Computed values

compound; case; method; remark; result
CH2OH(ads) → CHOH(ads) + H(ads) on Ni-terminated δ-Ni2Si(100) (axes b < a < c); -; rev-vdW-DF2; -; "C-H bond length in the transition state (breaking bond) 1.76 Å; absolute value of the transition-state imaginary frequency, frozen slab 545 1/cm; Bader charge on the adsorbate in the transition state (net) -0.19 e; ΔZPE‡ (forward) -0.15 eV"
amorphous Si3N4 film surface with NH2 and NH site densities of 4.3 and 4.3 nm⁻², respectively; "MoO2Br2 adsorbed on a full inhibitor layer of acetic acid (bound by AcOH + NH2* → C2H3O2* + NH3; 4.3 per nm²), less one molecule per cell,, 1.16 nm² surface unit cell, gas-phase pressure of 10 Pa"; transition-state theory on r2SCAN+rVV10; "not checked against measurements; one patch of a glass that a learned potential made; the slab has a lower form; with estimated vibrations"; log10(equilibrium coverage) of the molecularly adsorbed species at 400 °C, as a fraction of sites and with reactions neglected -3.7
Bi single atom on pristine 1T-phase TiS2 monolayer, free-standing; at the transition state for crossing the sheet; r2SCAN+rVV10; -; "atom-to-midplane distance of the sheet 1.19 Å; Bader partial charge of bismuth 0.69 e; r_min(Bi–S) 2.55 Å; r_min(Bi–Ti) 2.68 Å; deformation energy, E_def, of the 2D sheet 5.17 eV"
Hf0.5Zr0.5O2:Sb (Pca2₁, 12.5% cation-site substitution, 3.12% of O sites vacant for charge balance); zero stress, single Hf14Zr14Sb4O62 SQS, single domain, axis 1 ∥ long axis, axis 3 ∥ P (fluorite reference); r2SCAN+rVV10; "not checked against measurements; functionals disagree widely"; piezoelectric constant e33 -2.06 C/m2